Calculated properties

## GaLa4Te3 (space group P2/c)
r²SCAN+rVV10 results
free-carrier plasma frequency: 2.56 eV
rms Fermi velocity ⟨v_F²⟩^(1/2): 4.84 ×10⁵ m/s
electrical resistivity times electron MFP: 37.1 ×10⁻¹⁶ Ω m²
minimum plasma energy ħω_p: 2.42 eV
ħω_p (max): 2.68 eV
resistivity × MFP along the best axis: 34.1 ×10⁻¹⁶ Ω m²

## V4O7F5 (space group P1)
r²SCAN+U results
electron effective mass: 4.40 mₑ

## Zr2IrPt5 (space group Pbam)
DFT (r2SCAN) results
Bader volume averaged over Zr sites: 11.4 Å3
Bader volume averaged over Ir sites: 17.5 Å3
Bader volume averaged over Pt sites: 17.7 Å3

## Au5Eu (space group P6/mmm)
DFT (r2SCAN) results
volume-normalized absorption cross section of a small nanosphere in water (400–700 nm): 27 μm²/μm³
volume-normalized absorption cross section of a small nanosphere in water (700–1350 nm): 5.7 μm²/μm³